Simulation summary

gas-phase reaction Ta(iPr)F4 → TaHF4 + propene by ωB97M(2)//PBE0-D3(BJ) (remark: not checked against measurements) -> one-step enthalpic barrier at 298 K 136.6 kJ/mol
the gas-phase ligand exchange MoH2Cp2 + SiH2Cl2 → MoHCp2Cl + SiH3Cl by r2SCAN-D4//ωB97X-D3(BJ) (remark: not checked against measurements) -> Δ‡H at 298 K (singlet PES, referenced to separated reactants) 126.0 kJ/mol
silyl-transfer reaction BCl3 + SiHCl3 → BCl2SiCl3 + HCl in the gas phase by CCSD(T)//ωB97X-D3(BJ) (remark: not checked against measurements) -> Δ‡H at 298 K (singlet PES, referenced to separated reactants) 196.8 kJ/mol
gas-phase reaction CrCp2 + NH3 → CrCp(NH2) + CpH by ωB97M-V//PBE0-D3(BJ) (remark: not checked against measurements; unsure, as CCSD(T) disagrees; a ground state's spin is unsure; the products need a change of spin; the barrier from the reactants' complex may be much higher) -> enthalpy of activation at 298 K (one step, relative to separated reactants) 180.1 kJ/mol, single-step activation free energy from separated reactants at 298 K and 1 bar 227 kJ/mol, single-step activation free energy from separated reactants at 500 K and 1 bar 258 kJ/mol, single-step activation free energy from separated reactants at 700 K and 1 bar 288 kJ/mol
gas-phase reaction Y(OtBu)3 + H2O → Y(OH)(OtBu)2 + tBuOH by ωB97M(2)//PBE0-D3(BJ) (remark: not checked against measurements; the saddle lies below the separated products; the reactants first form a complex; the barrier from the reactants' complex may be much higher) -> enthalpy of activation at 298 K (one step, relative to separated reactants) -79.5 kJ/mol
gas-phase reaction AlH2(MeCp) → AlH + MeCpH, MeCpH: 1-methylcyclopentadiene by ωB97M(2)//PBE0-D3(BJ) (remark: the same calculation in ωB97M-V missed its lab check on main-group barriers; a bond opens before this saddle, over an unknown barrier) -> enthalpy barrier at 298 K for one step 217.7 kJ/mol
the gas-phase reaction MoOCl4 + SiF(OH)(OSiH3)2 → Mo(OSiF(OSiH3)2)(OH)Cl4, second reactant: a molecular model of a silanol beside a fluoride; surface modeled: silica by PBE0-D3(BJ)//ωB97X-D3(BJ) (ωB97X-V for some structures) (remark: not checked against measurements) -> Δ‡H at 298 K (singlet PES, referenced to separated reactants) 81.3 kJ/mol
gas-phase reaction Zr(OMe)3(OEt) → Zr(OH)(OMe)3 + C2H4 by CCSD(T)//PBE0-D3(BJ) (remark: not checked against measurements) -> one-step enthalpic barrier at 298 K 279.1 kJ/mol
MoI3 + SiH3I abstraction channel of the gas-phase MoI4 + SiH3 reaction by PBE0-D3(BJ)//ωB97X-D3(BJ) (remark: the same calculation in ωB97M-V missed its lab check on activation energies) -> transition-state enthalpy relative to the free reactants at 298 K for the quartet pathway -69.7 kJ/mol
homogeneous gas-phase protolytic reaction between SiH(CH3)3 and HI producing SiI(CH3)3 and H2 by PBE0-D3(BJ)//ωB97X-D3(BJ) (remark: the same calculation in ωB97M-V missed its lab check on activation energies) -> Δ‡H at 298 K (singlet PES, referenced to separated reactants) 102.6 kJ/mol
gas-phase reaction InH2(OMe) → InH + MeOH by PBE0-D3(BJ) (remark: not checked against measurements) -> one-step enthalpic barrier at 298 K 169.0 kJ/mol, one-step entropy change on activation at 298 K and 1 bar 8 J/(mol K)
gas-phase reaction Ge(vinyl)Cl3 → GeHCl3 + C2H2 by CCSD(T)//PBE0-D3(BJ) (remark: not checked against measurements) -> one-step enthalpic barrier at 298 K 410.7 kJ/mol